gas-phase reaction SnH3Et → SnH3 + Et
functional: a collision-limit estimate on r²SCAN-D4//PBE0-D3(BJ)
remark: not checked against measurements
log10 of an upper bound on the high-pressure rate constant in s⁻¹ (200 °C): -7.7
log10 of an upper bound on the high-pressure rate constant in s⁻¹ (300 °C): -3.1
log10 of an upper bound on the high-pressure rate constant in s⁻¹ (400 °C): 0.1

hydrogenated amorphous silicon carbide (SiC:H) with 42% H (modelled as Si40C44H60), reaction Si-CH3 + NH3 → Si-NH2 + CH4 of one molecule with one Si-CH3 bond, at one 1.86 Å bond picked for a low product, with the attacked Si bonded to 4 C, and the leaving C to 3 H and 1 Si at angles of 107°, 113° and 114° to the bond
functional: rev-vdW-DF2 on r²SCAN+rVV10 geometries
remark: barely checked against measurements; the glass is a bond-switching model; probably about 0.2 eV too low, to judge by coupled cluster on molecules
transition-state energy (relative to the free gas and the empty glass): 2.86 eV
activation barrier (from the molecule's lowest state beside the bond): 2.32 eV

S absorbed interstitially just beneath the NiAl(110) surface with Al/Ni termination, 1.4 sulfur atoms per nm², in the most stable of the sites lying 2.15 to 4.3 Å under the surface
functional: RPBE on rescaled rev-vdW-DF2 geometries
remark: the same calculation in rev-vdW-DF2 missed its lab check on pure metals; a whole plane shifted sideways, so it may depend on the slab's size; metastable, as a structure with a displaced host atom lies lower
absorption energy (S taken from gaseous H2S minus H2, negative if exothermic): 3.46 eV
energy relative to S on the surface: 4.71 eV

the gas-phase reaction AlH2(N(CH3)2) → AlH(N(CH3)2) + H
functional: a collision-limit estimate on r²SCAN-D4//PBE0-D3(BJ) with Lindemann falloff
remark: not checked against measurements
log10 of an upper bound on the rate constant in s⁻¹ (300 °C, in 100 Pa of N2): -14.1

non-crystalline In–Ga–Zn oxide with [In]:[Ga]:[Zn] = 1:3:6, Zn atom (bonded to 4 O; 3.67 Å from the defect) at an O vacancy holding two H (charge +2; as one H on metal and a hydroxyl; the missing O was bonded to 1 Ga and 3 Zn; nearest metals Ga at 1.8 Å, Zn at 2.1 Å, Zn at 2.3 Å, Zn at 2.8 Å and Zn at 3.3 Å)
functional: HSE06 on r²SCAN geometries
remark: such values missed their lab check; a learned potential made the glass; the structure isn't a minimum in HSE06
quadrupole coupling C_Q of ⁶⁷Zn: 17.4 MHz

clean Pt(111), reaction HfCl4 → HfCl3* + Cl* at a full inhibitor layer of bis(dimethylamino)dimethylsilane (bound by SiMe2(NMe2)2 → SiC6H17N2* + ½ H2; 1.2 per nm²), 1.67 nm² supercell, gas pressure 10 Pa
functional: transition-state theory on optB88-vdW//r²SCAN+rVV10
remark: not checked against measurements; the product can fall back, so it assumes a further step that takes 1 s; with estimated vibrations
log10 of the net rate per site in s⁻¹, ignoring competing reactions (150 °C): -3.0
log10 of the net rate per site in s⁻¹, ignoring competing reactions (250 °C): -2.2
log10 of the net rate per site in s⁻¹, ignoring competing reactions (350 °C): -1.7

zinc-blende GaAs, point defect V(Ga), charge 0, spin 3/2, about C3v symmetry, nucleus: Ga with 4 As at 2.45 to 2.47 Å, 2.46 Å from the atom with the most spin, mean of 3 alike
functional: PBEsol on HSE06 geometries
remark: not a gapped ground state in this method
net spin on the atom (in its Voronoi cell): 0.025 electrons

Ge on Mo's site in free-standing monolayer 2H-MoTe2
functional: rev-vdW-DF2
remark: a lower bound, as the guest's own compounds aren't counted; not checked against measurements
formation energy when neutral (Mo-rich, with Ge from diamond-structure Ge): 3.05 eV
formation energy when neutral (Te-rich, with Ge from diamond-structure Ge): 2.52 eV

bare Ru(0001), C atom (in C8H10O2Ru; bonded to 2 H, C and Ru; one of 2 alike) of the adsorbed product of the step Ru(dmbd)(CO)3 → Ru(dmbd)(CO)2* + CO* (dmbd = 2,3-dimethylbutadiene), coverage 0.99 per nm²
functional: r²SCAN ΔSCF on r²SCAN+rVV10 geometries
remark: not checked against measurements; the product may have lower forms
initial-state part of the C 1s shift (relative to C bonded to 2 H, C and Ru in gaseous Ru(dmbd)(CO)3, after adding the adsorbate-free surface's work function): 0.80 eV

Cu (Fm-3m), Os on Cu's site at the 1/2⟨110⟩ edge dislocation, Burgers vector 1/2⟨110⟩, line along ⟨112⟩, glide plane (111), one defect per 8.7 Å of line
functional: DFT-PBEsol
distance from Os to its nearest atom (in the bulk): 2.55 Å
Löwdin charge of Os (in the bulk): -0.56 e

gas-phase reaction [Ba(NEt2)2]2 → 2 Ba(NEt2)2
functional: PBE0-D3(BJ)
remark: not checked against measurements
dissociation enthalpy at 298 K: 190.4 kJ/mol
reaction entropy at 298 K and 1 bar: 232 J/(mol K)

a-SiO2 (4.1 OH/nm²), reaction O-[C3H9Si]* + HfCp(OMe)3 → O-Hf(C5H5)(OMe)2* + [C3H9Si]OMe (HfCp(OMe)3 = (cyclopentadienyl)trimethoxohafnium) at a full inhibitor layer of (dimethylamino)trimethylsilane (bound by SiMe3(NMe2) + H* → SiC3H9* + C2H7N; 2.8 per nm²), surface cell area 1.45 nm²
functional: HSE06-D3(BJ)//r²SCAN+rVV10
remark: not checked against measurements; one patch of a glass that a learned potential made; the slab has a lower form
transition-state energy (relative to the separated reactants): 0.95 eV
activation barrier (from the adsorbed state): 1.72 eV
reaction energy (from the separated reactants to the adsorbed products): -0.20 eV
reaction energy (from the separated reactants to the separated products): -0.01 eV

Ti2N (titanium nitride) (P4_2/mnm, no. 136), point defect F(i), energetically preferred site, F with 6 Ti and 2 N neighbors, HF as the F source, H2 released
functional: r²SCAN+rVV10 on rescaled r²SCAN geometries
remark: not checked against measurements
solution energy (without zero-point energy): -0.16 eV
solution energy (with zero-point energy from r2SCAN): -0.22 eV

amorphous InGaZnO4, O atom (bonded to 1 In, 1 Ga and 2 Zn; 2.70 Å from the defect) at interstitial H (charge -1; as a hydroxyl; nearest metals Ga at 2.7 Å, In at 2.8 Å, In at 2.8 Å, Zn at 2.9 Å and In at 2.9 Å)
functional: DFT-r2SCAN
remark: not checked against measurements; a learned potential made the glass; it may ionize in a larger cell; metals trap two of the electrons, and in HSE06 such forms are almost never as stable as charge +1; without the cell's charged background, about 0.2 eV higher per unit of positive charge; with the core hole its sign may differ
initial-state O 1s binding-energy shift (relative to its element's mean in the defect-free film): -0.02 eV
initial-state O 1s binding-energy shift (relative to the same atom without the defect): -0.05 eV

amorphous In-Zn oxide (In:Zn = 1:5), Zn atom (neighbours O at 1.95, 1.95, 1.97 and 2.00 Å; nearest metal Zn at 2.77 Å; 2.76 Å from the defect) at interstitial H (charge 0; as H on metal; nearest metals Zn at 1.7 Å, Zn at 1.7 Å, Zn at 2.6 Å, Zn at 2.8 Å and Zn at 2.9 Å)
functional: DFT-r2SCAN
remark: a learned potential made the glass; this form is never the stable one in HSE06
net s spin on the atom (in its PAW sphere): -0.001 electrons
net p spin on the atom (in its PAW sphere): -0.001 electrons
net d spin on the atom (in its PAW sphere): 0.001 electrons

gas-phase ion-pair formation e⁻ + ZrMe3 → ZrMe2⁺ + CH3⁻ + e⁻
functional: r²SCAN-D4//ωB97X-D3(BJ)
remark: not checked against measurements
thermochemical threshold energy at 0 K: 9.33 eV

single Au atom on free-standing graphene with a C monovacancy whose 3 edge atoms are substituted by N
functional: rev-vdW-DF2 on r²SCAN+rVV10 geometries
remark: not checked against measurements
barrier to pass through the sheet from where it lands: 3.40 eV

amorphous indium zinc oxide with an atomic In:Zn ratio of 1:1, O atom (bonded to 3 In and 1 Zn at 2.03 to 2.27 Å), quenched sample no. 1, free of defects
functional: DFT-r2SCAN
remark: such values missed their lab check; a learned potential made the glass
quadrupole coupling C_Q of ¹⁷O: -2.11 MHz
field-gradient asymmetry η: 0.42

clean Ga-adatom GaN(0001)-(2×2) surface, reaction AlCH3(g) → AlCH3* (adsorption of a growth species), 1.05 nm² supercell
functional: RPBE//r²SCAN+rVV10
remark: not checked against measurements
adsorption energy (negative if bound): -2.34 eV

SiClCH2CHCH2* → CH2CHCH2* + SiCl* on Si-terminated IrSi(011) (b < a < c)
functional: rev-vdW-DF2
remark: not checked against measurements
reaction energy (each species adsorbed separately): 0.22 eV

Ga/F co-substituted polar orthorhombic Hf0.5Zr0.5O2, Ga at 6.25% of the cation sublattice and F at 3.12% of the anion sublattice, stress-free, one Hf15Zr15Ga2O62F2 SQS, homogeneous ferroelectric reversal, oxygen shifting across the cation planes via the Pbcm phase
functional: r²SCAN+rVV10
remark: this method missed its lab check; real films switch at far lower fields
intrinsic coercive field from the path's steepest slope (forward): 12.7 MV/cm
intrinsic coercive field from the path's steepest slope (backward): 13.0 MV/cm

slab model of the orthorhombic Pca21 HfO2 (001) surface (free-standing, 6 cation layers), polar along c, 1×2 in-plane supercell, 2 ion pairs adsorbed (OH⁻ on the positive side, H⁺ on the negative side), 1 substitutional calcium on hafnium sites and 1 oxygen vacancy per 52 Å² supercell, dopants in the cation plane nearest the negative polar surface
functional: LDA on r²SCAN+rVV10 geometries
remark: the same calculation in r2SCAN+rVV10 missed its lab check
segregation energy from the film's middle (negative if favorable): -0.981 eV per Ca

c-In2O3, point defect N(i), charge +1, spin 1, about C1 symmetry, nucleus: O with 4 In at 2.17 to 2.23 Å, 2.72 Å from the atom with the most spin
functional: r²SCAN on HSE06 geometries
net spin on the atom (in its Voronoi cell): 0.036 electrons

2H-WSe2 (P6_3/mmc, no. 194), O(Se)-O(Se) pair, 2H polytype, at the measured lattice, charge 0, atom: W with 2 O at 2.07 Å and 4 Se at 2.53 to 2.54 Å, 2.1 Å from the defect
functional: DFT-r2SCAN
Bader charge of W (ground state): 1.45 e
change in the Bader charge of W (from the perfect crystal): 0.35 e